compound & space group & case & functional & remark & result & experimental value \\
\hline
trigonal ordered Ga$_{0.625}$Al$_{0.375}$Se & P3m1, #156 & - & PBE+D3(BJ) & - & hole mass (harmonic mean over directions) 0.313 m_e; shear modulus (Hill average) 18.96 GPa; Young's modulus (Hill average) 47.24 GPa; elastic constant C11 93.36 GPa; elastic constant C12 24.77 GPa & - \\
rhombohedral Ba$_{2}$HgB$_{2}$O$_{6}$ & R-3m, #166 & - & PBE0@PBE & - & calculated smallest direct gap 3.972 eV & - \\
orthorhombic FePtNi$_{2}$ & Pmmm, #47 & +0.8% biaxial strain in the (001) plane & WC & - & density of states within about 0.2 eV of the Fermi level 1.101 states/eV per atom; mean Fermi velocity 2.616 10⁵ m/s; spin polarisation near the Fermi level -55.75 %; largest spin moment on one atom 2.801 μB & - \\
orthorhombic ordered NaCl$_{0.6}$Br$_{0.4}$ & Immm, #71 & - & PBE+rVV10L+U & - & hole mass (harmonic mean over directions) 1.281 m_e & - \\
tetragonal CdPb$_{2}$ZnO$_{4}$ & P4mm, #99 & at 3 GPa & rev-vdW-DF2 & - & volume 16 Å³ per atom & - \\
orthorhombic Si$_{3}$GeSn$_{2}$ & Imm2, #44 & -1% biaxial strain in the (001) plane & DFT (PBE) & - & energy relative to the unstrained cell 1.948 meV/atom; mean in-plane stress, positive in tension -1.112 GPa & - \\
cubic LaB$_{6}$ & Pm-3m, #221 & - & DFT-LDA & - & density of states within about 0.2 eV of the Fermi level 0.121 states/eV per atom & - \\
orthorhombic Pb$_{2}$HfTiO$_{6}$ & Pmm2, #25 & - & DFT (PBE) & - & volume 14 Å³ per atom & - \\
NiAs-type CrAs & - & - & DFT-LDA & - & net moment 1.1 μB per atom & CrAs (zincblende, F-43m): saturation moment per atom 1.5 μB (film, 300 K, epitaxial on GaAs(001), field in plane, SQUID magnetometry) \\
tetragonal PtCo$_{2}$Al$_{6}$ & P4/mmm, #123 & at 4 GPa & DFT (PBE) & - & lattice constant a 4.147 Å; lattice constant c 8.078 Å; density 5.676 g/cm³; mean distance to the nearest neighbour 2.451 Å; shortest distance from Al to its first shell of neighbours 2.439 Å; longest distance from Al to its first shell of neighbours 2.932 Å & - \\
MoReSe$_{4}$ & - & atomically thin sheet, -0.8% uniaxial strain in its plane, at right angles to a shortest lattice vector & DFT (PBEsol) & - & density of states within about 0.2 eV of the Fermi level 0.477 states/eV per atom & - \\
InS & - & sheet, +0.8% uniaxial strain in its plane, at right angles to a shortest lattice vector & DFT (PBEsol) & - & mean distance to the nearest neighbour 2.518 Å; height between the outermost atoms 5.145 Å; shortest distance from S to its first shell of neighbours 2.518 Å; longest distance from S to its first shell of neighbours 2.523 Å; transverse strain in the plane -0.231 % & - \\
In4TeS3 & - & sheet, +1% biaxial strain in its plane & DFT (PBE) & - & energy relative to the unstrained cell 1.079 meV/atom; mean in-plane stress, positive in tension 0.314 N/m & - \\
trigonal RuNi & P3m1, #156 & - & DFT (PBE) & - & lattice constant a 2.634 Å; lattice constant c 12.55 Å; density 10.56 g/cm³; mean distance to the nearest neighbour 2.565 Å; shortest distance from Ru to another atom 2.559 Å & - \\
ZnO & P42/mnm & +2% uniaxial strain along [001] & DFT (PBE) & - & energy relative to the unstrained cell 2.079 meV/atom; uniaxial stress, positive in tension 2.423 GPa & - \\
rhombohedral LaCeH$_{6}$ & R-3m, #166 & - & DFT (PBE) & - & net moment 0.1 μB per atom & - \\
cubic Cd$_{3}$MnO$_{4}$ & Pm-3m, #221 & - & MACE-MPA-0 (machine-learned potential) & - & volume 13 Å³ per atom & - \\
Cs2AuAsBr6 & Fm-3m & - & DFT (PBE) & - & volume 34 Å³ per atom & - \\
ZrSi3C2Ge2 & P3m1 & - & DFT (PBEsol) & - & lattice constant a 3.190 Å; lattice constant c 13.54 Å; density 4.798 g/cm³; mean distance to the nearest neighbour 2.108 Å & - \\
Sr2HfPbO6 & Fm-3m & - & r2SCAN meta-GGA & - & calculated smallest direct gap 3.191 eV & - \\
monoclinic NbMoTe$_{3}$ & P2$_{1}$/m, #11 & - & vdW-DF-cx & doubtful: it includes the strain energy of another functional's geometry & energy of formation -0.3 eV per atom & - \\
trigonal ordered Cd$_{0.5}$Hg$_{0.5}$S & P3m1, #156 & - & DFT (PBEsol) & - & lowest optical phonon at the zone centre (negative if imaginary) 32.74 cm⁻¹ & - \\
orthorhombic SrInPb & Pnma, #62 & - & r2SCAN+D3(BJ) & - & calculated band gap 0.0 eV & - \\
tetragonal VNbO$_{4}$ & I-4m2, #119 & no spin & DFT (PBEsol) & - & volume 11 Å³ per atom & - \\